DFT results

delafossite CuCrO2 was studied in constrained RPA (on PBEsol's bands without spin), where its Hubbard parameter U of the frontier d bands in the constrained random-phase approximation equals 2.3 eV, its Hund's exchange JH of the frontier d bands from constrained RPA equals 0.42 eV, its frontier d-band interaction-to-bandwidth ratio U/W (cRPA) equals 1.97 and its energy needed to transfer an electron from one ion to another, normalized by its orbitals' broadening from hopping equals 2.87.